{"compound": "tetragonal perovskite BTO", "system": "chromium on the barium site", "method": "r2SCAN", "remark": "the perfect host is probably unstable at 0 K", "distance from the Cr atom to its nearest neighbour, O (charge 0) [Å]": 2.00, "displacement of the Cr atom from the lattice site (charge 0) [Å]": 1.25}
{"compound": "cuprite copper(I) oxide", "system": "chromium on the copper site", "method": "DD-RSH-CAM", "remark": "this charge state isn't settled", "distance from the Cr atom to its nearest neighbour, O (charge +3) [Å]": 1.94, "displacement of the Cr atom from the lattice site (charge +3) [Å]": 0.04, "distance from the Cr atom to its nearest neighbour, O (charge +1) [Å]": 1.93, "displacement of the Cr atom from the lattice site (charge +1) [Å]": 0.00, "distance from the Cr atom to its nearest neighbour, O (charge 0) [Å]": 1.93, "displacement of the Cr atom from the lattice site (charge 0) [Å]": 0.00}
{"compound": "α-quartz silica", "system": "chromium on the silicon site", "method": "HSE06", "distance from the Cr atom to its nearest neighbour, O (charge +2) [Å]": 1.62, "displacement of the Cr atom from the lattice site (charge +2) [Å]": 0.00, "distance from the Cr atom to its nearest neighbour, O (charge +1) [Å]": 1.67, "displacement of the Cr atom from the lattice site (charge +1) [Å]": 0.04, "distance from the Cr atom to its nearest neighbour, O (charge -1) [Å]": 1.84, "displacement of the Cr atom from the lattice site (charge -1) [Å]": 0.21}
{"compound": "α-aluminum oxide", "space_group": "R-3c, No. 167", "system": "chromium on the aluminum site", "method": "DD-RSH-CAM", "distance from the Cr atom to its nearest neighbour, O (charge -1) [Å]": 1.98, "displacement of the Cr atom from the lattice site (charge -1) [Å]": 0.08, "distance from the Cr atom to its nearest neighbour, O (charge -2) [Å]": 2.01, "displacement of the Cr atom from the lattice site (charge -2) [Å]": 0.49}